DFT results

When Al4Sb3As [P-43m] is calculated with revPBE+D3(BJ) (remark: doubtful: it includes the strain energy of another functional's geometry), the energy of mixing from AlSb and AlAs in the F-43m structure is 21.94 meV/atom.

We ran revPBE on Al4SbAs3 [P-43m, no. 215] (remark: doubtful: it includes the strain energy of another functional's geometry) and found that its energy of mixing from AlSb and AlAs in the F-43m structure is 28.21 meV/atom.